Computed values

We ran DFT-r2SCAN on hexagonal Bi3Ga3Y10 (P-62m) (remark: the magnetic order is undecided) and found that its net magnetic moment is 0.06 μB per atom.